Calculated properties

Compound, Case, Theory, Remark, Result
amorphous In-Ga oxide (In:Ga = 1:2), "In atom (bonded to 6 O at 2.08 to 2.39 Å), defect-free, quenched sample 3", r2SCAN, "such values missed their lab check, which had only other elements; a learned potential made the glass", indium-115 quadrupolar coupling C_Q -121 MHz; EFG tensor asymmetry 0.30
amorphous In-Ga-Zn oxide (In:Ga:Zn = 5:1:3), "In atom (bonded to 6 O at 2.10 to 2.47 Å), defect-free, quenched sample 6", HSE06 on r²SCAN geometries, "such values missed their lab check, which had only other elements; a learned potential made the glass", indium-115 quadrupolar coupling C_Q 226 MHz
a-InGaZnO (In:Ga:Zn = 2:3:1), "In atom (bonded to 6 O at 2.08 to 2.41 Å) (the higher in coupling of 2 such), melt-quench model no. 5, without defects", r2SCAN, "such values missed their lab check, which had only other elements; a learned potential made the glass", indium-115 quadrupolar coupling C_Q 389 MHz; EFG tensor asymmetry 0.07
a-InGaZnO (In:Ga:Zn = 3:2:1), "In atom (bonded to 6 O; 3.51 Å from the defect) at an O vacancy holding two H (charge +2; as one H on metal and a hydroxyl; the missing O was bonded to 2 In and 2 Ga; nearest metals Ga at 1.7 Å, In at 2.3 Å, In at 2.4 Å, Ga at 2.6 Å and In at 3.5 Å)", HSE06 on r²SCAN geometries, "such values missed their lab check, which had only other elements; a learned potential made the glass", indium-115 quadrupolar coupling C_Q 166 MHz
a-InGaZnO (In:Ga:Zn = 5:1:6), "In atom (bonded to 6 O; 2.52 Å from the defect) at interstitial H (charge -1; as a hydroxyl; nearest metals Zn at 2.2 Å, Zn at 2.4 Å, In at 2.5 Å, Zn at 2.7 Å and In at 2.7 Å)", HSE06 on r²SCAN geometries, "such values missed their lab check, which had only other elements; a learned potential made the glass; it may ionize in a larger cell; metals trap two of the electrons, and in HSE06 such forms are almost never as stable as charge +1", indium-115 quadrupolar coupling C_Q 165 MHz
am-In2O3, "In atom (bonded to 6 O; 3.69 Å from the defect) at interstitial H (charge -1; as H on metal; nearest metals In at 1.9 Å, In at 2.8 Å, In at 2.8 Å, In at 3.1 Å and In at 3.5 Å)", HSE06 on r²SCAN geometries, "such values missed their lab check, which had only other elements; a learned potential made the glass; usually not the lowest form at this charge; the sign means little, as η is near 1", indium-115 quadrupolar coupling C_Q 77 MHz
amorphous In-Zn oxide (In:Zn = 2:1), "In atom (neighbours O at 2.13, 2.16, 2.18, 2.21 and 2.61 Å; H at 1.81 Å; nearest metal In at 3.24 Å; 1.81 Å from the defect) at interstitial H (charge -1; as H on metal; nearest metals In at 1.8 Å, In at 1.9 Å, In at 3.0 Å, In at 3.4 Å and Zn at 3.7 Å)", r2SCAN, "such values missed their lab check, which had only other elements; a learned potential made the glass; usually not the lowest form at this charge; includes a lasting rearrangement of the glass", indium-115 quadrupolar coupling C_Q 210 MHz; EFG tensor asymmetry 0.85
non-crystalline In-Ga oxide of metal composition In:Ga = 1:1, "In atom (bonded to 5 O; 3.44 Å from the defect) at interstitial H (charge -1; as a hydroxyl; nearest metals Ga at 2.4 Å, In at 2.7 Å, In at 2.8 Å, Ga at 3.0 Å and Ga at 3.1 Å)", LAK on r²SCAN geometries, "such values missed their lab check, which had only other elements; a learned potential made the glass; it may ionize in a larger cell; metals trap two of the electrons, and in HSE06 such forms are almost never as stable as charge +1", indium-115 quadrupolar coupling C_Q 169 MHz
non-crystalline In-Zn oxide of metal composition In:Zn = 5:1, "In atom (bonded to 5 O at 2.04 to 2.41 Å), melt-quench model no. 7, without defects", r2SCAN, "such values missed their lab check, which had only other elements; a learned potential made the glass", indium-115 quadrupolar coupling C_Q 153 MHz; EFG tensor asymmetry 0.89
amorphous In-Ga oxide (In:Ga = 3:1), "In atom (bonded to 6 O; 2.61 Å from the defect) at interstitial H (charge -1; as a hydroxyl; nearest metals In at 2.6 Å, In at 2.6 Å, In at 2.9 Å, In at 3.2 Å and In at 3.5 Å)", HSE06 on r²SCAN geometries, "such values missed their lab check, which had only other elements; a learned potential made the glass; metals trap two of the electrons, and in HSE06 such forms are almost never as stable as charge +1", indium-115 quadrupolar coupling C_Q 269 MHz
a-InGaZnO (In:Ga:Zn = 10:1:1), "In atom (bonded to 5 O; 3.89 Å from the defect) at interstitial H (charge -1; as H on metal; nearest metals Zn at 1.9 Å, Ga at 2.0 Å, In at 2.1 Å, In at 3.1 Å and In at 3.1 Å)", HSE06 on r²SCAN geometries, "such values missed their lab check, which had only other elements; a learned potential made the glass; usually not the lowest form at this charge", indium-115 quadrupolar coupling C_Q -164 MHz
a-InGaZnO (In:Ga:Zn = 1:2:1), "In atom (bonded to 5 O; 3.24 Å from the defect) at interstitial H (charge -1; as H on metal; nearest metals In at 1.7 Å, Ga at 2.5 Å, Ga at 3.1 Å, Ga at 3.1 Å and In at 3.2 Å)", HSE06 on r²SCAN geometries, "such values missed their lab check, which had only other elements; a learned potential made the glass; usually not the lowest form at this charge", indium-115 quadrupolar coupling C_Q -166 MHz
a-InGaZnO (In:Ga:Zn = 1:4:1), "In atom (bonded to 6 O at 2.12 to 2.34 Å), melt-quench model no. 6, without defects", r2SCAN, "such values missed their lab check, which had only other elements; a learned potential made the glass; the sign means little, as η is near 1", indium-115 quadrupolar coupling C_Q -109 MHz; EFG tensor asymmetry 0.99
non-crystalline In-Zn oxide of metal composition In:Zn = 1:2, "In atom (bonded to 6 O at 2.08 to 2.31 Å), melt-quench model no. 6, without defects", HSE06 on r²SCAN geometries, "such values missed their lab check, which had only other elements; a learned potential made the glass", indium-115 quadrupolar coupling C_Q -209 MHz
non-crystalline In-Ga oxide of metal composition In:Ga = 2:1, "In atom (bonded to 5 O and 1 H; to 6 O without the defect; 2.19 Å from the defect) at interstitial H (charge -1; as H on metal; nearest metals Ga at 1.7 Å, In at 2.2 Å, In at 2.8 Å, Ga at 2.9 Å and Ga at 3.1 Å)", r2SCAN, "such values missed their lab check, which had only other elements; a learned potential made the glass; the structure isn't a minimum in HSE06; usually not the lowest form at this charge", indium-115 quadrupolar coupling C_Q -320 MHz; EFG tensor asymmetry 0.76
a-InGaZnO (In:Ga:Zn = 1:3:6), "In atom (with a share of the trapped electrons; neighbours O at 2.14, 2.16 and 2.26 Å; nearest metal Zn at 2.56 Å; 3.63 Å from the defect) at interstitial H (charge -1; as a hydroxyl; nearest metals Zn at 2.3 Å, Zn at 2.4 Å, Ga at 2.6 Å, Zn at 2.6 Å and In at 3.0 Å)", HSE06 on r²SCAN geometries, "such values missed their lab check, which had only other elements; a learned potential made the glass; metals trap two of the electrons, and in HSE06 such forms are almost never as stable as charge +1; includes a lasting rearrangement of the glass", indium-115 quadrupolar coupling C_Q 406 MHz; EFG tensor asymmetry 0.83
amorphous In-Zn oxide (In:Zn = 1:1), "In atom (with a share of the trapped electrons; neighbours O at 2.13, 2.18, 2.22, 2.25 and 2.62 Å; nearest metal Zn at 2.74 Å; 1.96 Å from the defect) at an O vacancy (charge 0; the missing O was bonded to 3 In and 1 Zn; nearest metals Zn at 1.6 Å, In at 2.0 Å, In at 2.0 Å, In at 2.9 Å and In at 3.1 Å)", LAK on r²SCAN geometries, "such values missed their lab check, which had only other elements; a learned potential made the glass", indium-115 quadrupolar coupling C_Q 249 MHz; EFG tensor asymmetry 0.73
a-InGaZnO (In:Ga:Zn = 4:1:1), "In atom (bonded to 6 O; 2.35 Å from the defect) at interstitial H (charge +1; as a hydroxyl; nearest metals In at 2.4 Å, In at 2.6 Å, In at 2.7 Å, Ga at 2.8 Å and Ga at 2.8 Å)", HSE06 on r²SCAN geometries, "such values missed their lab check, which had only other elements; a learned potential made the glass; includes a lasting rearrangement of the glass", indium-115 quadrupolar coupling C_Q -216 MHz
InGaZnO4 quenched into the amorphous state at 3 K ps⁻¹, "In atom (with a share of the trapped electrons; neighbours O at 2.09, 2.15, 2.29 and 2.33 Å; nearest metal In at 2.67 Å; 3.69 Å from the defect) at interstitial H (charge -1; as a hydroxyl; nearest metals Ga at 2.4 Å, Zn at 2.4 Å, In at 2.5 Å, In at 2.8 Å and Ga at 3.3 Å)", HSE06 on r²SCAN geometries, "such values missed their lab check, which had only other elements; a learned potential made the glass; it may ionize in a larger cell; metals trap two of the electrons, and in HSE06 such forms are almost never as stable as charge +1; includes a lasting rearrangement of the glass", indium-115 quadrupolar coupling C_Q 390 MHz; EFG tensor asymmetry 0.78
amorphous In-Ga-Zn oxide (In:Ga:Zn = 3:1:1), "In atom (bonded to 5 O; 3.60 Å from the defect) at an O vacancy holding two H (charge +2; as one H on metal and a hydroxyl; the missing O was bonded to 1 In and 2 Ga; nearest metals Ga at 1.9 Å, Ga at 2.2 Å, In at 2.8 Å, In at 3.4 Å and In at 3.5 Å)", HSE06 on r²SCAN geometries, "such values missed their lab check, which had only other elements; a learned potential made the glass", indium-115 quadrupolar coupling C_Q 63 MHz
a-InGaZnO (In:Ga:Zn = 1:3:2), "In atom (with a share of the trapped electrons; neighbours O at 2.16, 2.25, 2.27 and 2.28 Å; nearest metal Zn at 2.72 Å; 1.8 Å from the defect) at an O vacancy (charge 0; the missing O was bonded to 2 In and 2 Zn; nearest metals Zn at 1.4 Å, In at 1.8 Å, Zn at 2.3 Å, In at 3.1 Å and Zn at 3.2 Å)", LAK on r²SCAN geometries, "such values missed their lab check, which had only other elements; a learned potential made the glass", indium-115 quadrupolar coupling C_Q -327 MHz; EFG tensor asymmetry 0.80
a-InGaZnO (In:Ga:Zn = 3:1:2), "In atom (neighbours O at 2.04, 2.08, 2.18, 2.22 and 2.28 Å; nearest metal Zn at 3.14 Å; 2.27 Å from the defect) at an O vacancy (charge +2; the missing O was bonded to 4 In; nearest metals In at 2.3 Å, In at 2.4 Å, In at 2.5 Å, In at 2.6 Å and Ga at 3.5 Å)", LAK on r²SCAN geometries, "such values missed their lab check, which had only other elements; a learned potential made the glass", indium-115 quadrupolar coupling C_Q 310 MHz; EFG tensor asymmetry 0.70
a-InGaZnO (In:Ga:Zn = 2:1:1), "In atom (bonded to 6 O; 2.42 Å from the defect) at interstitial H (charge -1; as a hydroxyl; nearest metals In at 2.4 Å, Ga at 2.5 Å, In at 2.8 Å, In at 2.8 Å and In at 3.2 Å)", LAK on r²SCAN geometries, "such values missed their lab check, which had only other elements; a learned potential made the glass; it may ionize in a larger cell; metals trap two of the electrons, and in HSE06 such forms are almost never as stable as charge +1; includes a lasting rearrangement of the glass", indium-115 quadrupolar coupling C_Q 172 MHz